MoOF4 adsorbed on a full inhibitor layer of aniline (bound by aniline → C6H6N* + ½ H2; 2.6 per nm²) on clean (110) surface of molybdenum (in-plane cell area 1.54 nm²) was studied in r²SCAN+rVV10 (remark: the adsorbed precursor is ionized, so this holds only at about one per cell), where its closest F···H contact, F of the molecule to H of an inhibitor equals 1.81 Å, its precursor Mo height relative to the top of the undisturbed layer (highest heavy atom) equals 2.9 Å and its net molecular charge in the adsorbed state (Bader partitioning) equals -0.89 e.